Compound  Space group  Case  Method  Remark  Result
MgIrRhAl  F-43m  neutral Ir-on-Rh antisite, 32-atom cell, from the pure elements  r2SCAN+D3(BJ)-ATM  doubtful: it includes the strain energy of another functional's geometry  defect formation energy 0.3 eV
CaMgGe  Pnma, No. 62  (001)-oriented surface, 4.1 Å film  r2SCAN  -  ionization energy 2.6 eV